- an antiparallel bilayer of ZrS2 on H-MoTe2 sliding from AbA BaC to AbA CbA stacking, sites lettered from the bottom, anions in capitals, strained to a common lattice: LDA (remark: not checked against measurements) lattice constant 3.529 Å
- 3L MoS2/WS2/MoS2 (AbA BcB AbA, bottom → top), stacking listed bottom to top, anions in uppercase, layers strained to a common in-plane lattice constant: rev-vdW-DF2 (remark: not checked against measurements) lattice constant 3.166 Å, interlayer binding energy (per interface) 22.41 meV/Å², electrostatic potential step (vacuum above minus below) 0.0 mV, out-of-plane 2D polarization (positive upward) 0.000 pC/m
- 5-layer stack of MoS2 in AbA BcB CaC BcB CbC stacking, stacking order: bottom → top, anions: uppercase: r²SCAN+rVV10 lattice constant (fixed at the lone layer's) 3.171 Å
- bilayer PtS2 in antiparallel alignment as it slides from the AbC AcB to the AbC BaC configuration, under 8 GPa of vertical compressive stress, atomic planes lettered upward, capitals mark anions: optB86b-vdW (remark: not checked against measurements) lattice constant (fixed at the lone layer's) 3.544 Å, change in the electrostatic potential step (vacuum above minus below) -361.2 mV, switchable 2D polarization (half the magnitude of the change in the vertical dipole per area) 1.599 pC/m, 2D elastic constant C11 of one layer 86.7 N/m, 2D elastic constant C12 of one layer 24.2 N/m